First-principles data

* C2 Ge1 Mn6 Zn1 (No. 123), +1% [001] uniaxial strain: AM05 near-Fermi-level density of states (DOS, window half-width ≈ 0.2 eV) 0.769 states/eV per atom, electron spin polarization in an energy window around E_F -32.26 %, largest local spin magnetic moment μ_spin 1.859 μB
* bct silicon (No. 139): PET-OMAD-S (machine-learned potential) B_0 83 GPa; vs observed: Si (Fd-3m): bulk modulus 98 GPa (isothermal)
* Nb1 S1 Te1 (No. 187), P-6m2 ordering, 5% unlike pairs: PET-MAD-S 1.6 (machine-learned potential) (remark: doubtful: it includes the strain energy of another functional's geometry) energy difference ΔE with respect to the P-6m2 arrangement having 30% dissimilar-atom pairs 1.068 meV per atom
* O5 Si1 W1 (No. 6), under biaxial strain of +1.5% in the (001) plane, other dimensions fixed: PBE (remark: doubtful) CBM effective mass 1.62 m₀
* Ag4 Cu1 In2 Ni1 (No. 25): vdW-DF-C09 near-Fermi-level density of states (DOS, window half-width ≈ 0.2 eV) 0.392 states/eV per atom
* PdCo2NiSi8 (C2/m): LAK (remark: doubtful: it includes the strain energy of another functional's geometry) E_f -0.14 eV per atom
* Sr4SbNbS8 (C2/m): r2SCAN (remark: doubtful: the average over energy may be far from the value at the Fermi level itself, and can even change the other way) near-Fermi-level density of states (DOS, window half-width ≈ 0.4 eV) 0.181 states/eV per atom
* Au2 Co1 Cu1 (No. 12), at p = 3 GPa: PBEsol a 8.635 Å, b 2.743 Å, length of lattice vector c 4.896 Å, density 15.01 g/cc, mean nearest-neighbour distance 2.654 Å